bare W(110), tetrakis(dimethylamido)molybdenum adsorbed on a full inhibitor layer of butanethiol (bound by BuSH → C4H9S* + ½ H2; 6.1 per nm²), 1.48 nm² cell, gas at 10 Pa
functional: transition-state theory on rev-vdW-DF2//r2SCAN+rVV10
remark: not checked against measurements; with estimated vibrations
log₁₀ of the equilibrium fractional surface coverage of the undissociated molecule at 250 °C, reactions excluded: -11.8

alpha-cristobalite SiO<sub>2</sub>(101) with 4.9 surface hydroxyls per nm² present as single silanols, HfCl4 adsorbed on a full inhibitor layer of (dimethylamino)trimethylsilane (bound by SiMe3(NMe2) + H* → SiC3H9* + C2H7N; 2.5 per nm²), less one molecule per cell,, 1.63 nm² slab cell, gas phase at 10 Pa
functional: transition-state theory on HSE06-D3(BJ)//r2SCAN+rVV10
remark: not checked against measurements; with estimated vibrations
log₁₀ of the equilibrium fractional surface coverage of the undissociated molecule at 250 °C, reactions excluded: -2.1

clean TiN(100), bis(ethylcyclopentadienyl)ruthenium adsorbed on a full inhibitor layer of octylphosphonic acid (bound by OctPO3H2 → PC8H18O3* + ½ H2; 5.0 per nm²), less one molecule per cell,, lateral cell area: 1.78 nm²
functional: transition-state theory on r2SCAN+rVV10
remark: not checked against measurements; its electronic state is in doubt; with estimated vibrations
log10 k<sub>des</sub> (k<sub>des</sub> in s⁻¹) for desorption of the intact molecule at 150 °C: 12.5

amorphous HfO2 with 6.7 OH per nm², octylphosphonic acid adsorbed, 2.39 nm² cell
functional: r2SCAN+rVV10
remark: one patch of a glass that a learned potential made
nearest-neighbor distance from the molecule's O to surface Hf: 2.15 Å
nearest-neighbor distance from the molecule's H to surface O: 1.46 Å
max. Δd/d<sub>0</sub> of the molecule's O-H bonds on adsorption: 9 %
Bader net charge of the adsorbate: -0.06 e

Ru (0001), bare, reaction Ru(tmm)(CO)3 → Ru(tmm)(CO)2* + CO* (Ru(tmm)(CO)3 = tricarbonyl(trimethylenemethane)ruthenium) at a full inhibitor layer of octylphosphonic acid (bound by OctPO3H2 → PC8H18O3* + ½ H2; 5.7 per nm²), less one molecule per cell,, lateral cell area: 1.57 nm²
functional: optB88-vdW//r2SCAN+rVV10
remark: not checked against measurements; from a constrained structure, not a true saddle; the inhibitors move aside, over an unknown barrier; the reference layer relaxed to a lower form
ΔE<sub>TS</sub> (vs. separated reactants): 4.53 eV
activation barrier from the adsorbed state: 5.37 eV
TS energy on the inhibited surface relative to that on the uninhibited surface, each at its best site: 7.68 eV

Cu (111), bare, H2O adsorbed on a full inhibitor layer of octylphosphonic acid (bound by OctPO3H2 → PC8H18O3* + ½ H2; 5.4 per nm²), 1.48 nm² slab cell, gas phase at 10 Pa
functional: transition-state theory on rev-vdW-DF2//r2SCAN+rVV10
remark: r2SCAN+rVV10 missed its lab check on layers' densities and losses; includes a rearrangement of the surface
log₁₀ of the equilibrium fractional surface coverage of the undissociated molecule at 250 °C, reactions excluded: -12.8